First-principles data

[hybrid DFT (HSE06)] 4H-SiC [P63mc], vanadium (V, which isn't a vacancy) on Si's site next to interstitial F, 4H polytype, charge -2, spin 1, on the hexagonal site of Si, about Cs symmetry, nucleus: C with 3 Si at 1.81 to 1.88 Å and 1 V at 2.08 Å, 2.08 Å from the atom with the most spin, mean of 3 alike: principal ¹³C hyperfine value (smallest in size) = -11.8 MHz, principal ¹³C hyperfine value (middle in size) = -12.0 MHz, principal ¹³C hyperfine value (largest in size) = -12.4 MHz, core-polarization part of the isotropic ¹³C hyperfine coupling = 2.20 MHz